Calculated properties

CdI2-type PdTe2, Ir substituting for Pd, sublattice concentration 1/9
functional: DFT-r2SCAN
electronic DOS in a window of about ±0.4 eV centered on the Fermi energy: 0.415 states/eV per atom

tetragonal RuCoNiAl3 (P4mm), Sn substituting for Al (next to 6 Al, 4 Co and 4 Ni), sublattice concentration 1/12
functional: GAM
electronic DOS in a window of about ±0.4 eV centered on the Fermi energy: 0.487 states/eV per atom
spin polarization near the Fermi level: 0.30 %
net spin magnetic moment per cell: 1.124 μ_B
largest atomic spin magnetic moment: 0.405 μ_B

monoclinic Y3Ru3Zn8 (C2/m), neutral Y monovacancy (12-fold site), supercell size: 28 atoms
functional: DFT-r2SCAN
electronic DOS in a window of about ±0.4 eV centered on the Fermi energy: 0.602 states/eV per atom

orthorhombic MoPd2 (Immm)
functional: rMS-RPBEl
electronic DOS in a window of about ±0.4 eV centered on the Fermi energy: 0.642 states/eV per atom

Hf3Sc3Au8 (Amm2)
functional: DFT-r2SCAN
electronic DOS in a window of about ±0.4 eV centered on the Fermi energy: 0.662 states/eV per atom
ΔH_mix relative to Sc3Au4 (I4/mmm) and Hf3Au4 (I4/mmm): 18.91 meV atom⁻¹

Sr2PdZn5 (P21/m), Ga substituting for Zn (3-fold site), 1 in 20
functional: HSE03
electronic DOS in a window of about ±0.4 eV centered on the Fermi energy: 0.428 states/eV per atom

orthorhombic CaZnIn (Pnma), neutral In on the Zn site, supercell size: 24 atoms
functional: HSEsol
electronic DOS in a window of about ±0.4 eV centered on the Fermi energy: 0.323 states/eV per atom

orthorhombic CuPSe (Pnma), Zn substituting for Cu, sublattice concentration 1/8
functional: DFT-HSE06
electronic DOS in a window of about ±0.4 eV centered on the Fermi energy: 0.093 states/eV per atom

cubic LaYAl2 (Fm-3m)
functional: DFT-PBEsol
electronic DOS in a window of about ±0.4 eV centered on the Fermi energy: 0.459 states/eV per atom

tetragonal Rh3PtAl4 (P4/mmm), neutral Rh on the Al site (next to 8 Rh), supercell size: 32 atoms
functional: rev-vdW-DF2
electronic DOS in a window of about ±0.4 eV centered on the Fermi energy: 0.441 states/eV per atom

Ca2LaSe3 (P-3m1), Br substituting for Se (next to 3 Ca and 3 La), 1 in 12
functional: mBEEF
electronic DOS in a window of about ±0.4 eV centered on the Fermi energy: 0.335 states/eV per atom

Zr2Sn3S5Se5 (Cm)
functional: rVV10
electronic DOS in a window of about ±0.4 eV centered on the Fermi energy: 0.255 states/eV per atom